Calculated properties

r2SCAN predicts that ordered Sr<sub>0.5</sub>Ca<sub>0.5</sub>WO<sub>4</sub> (I-4m2, #119) has a maximum phonon wavenumber of 985 cm-1, a phonon band center of 353 cm-1, a first-moment Debye temperature of 677 K, a widest gap in the phonon density of states of 428 cm-1, a zero-point energy of 65.6 meV atom⁻¹ and a specific isochoric heat capacity c<sub>v</sub> at T = 298 K of 0.368 J/(g K).